DFT results

- freestanding (011)-oriented ZrO₂ thin film 8 cation layers thick, cut from the ferroelectric orthorhombic Pca2_1 phase, polar axis: c, biaxial strain: -3%, adsorbates: none, face labels: by as-cut polarization: r2SCAN+rVV10 (remark: not checked against measurements; the film left that phase as it relaxed, and what it became depends on the search) layer-averaged cation Bader charge (cation layer 7, numbered from the positive face of the polarisation) 2.65 e, layer-averaged cation Bader charge (cation layer 8, numbered from the positive face of the polarisation) 2.62 e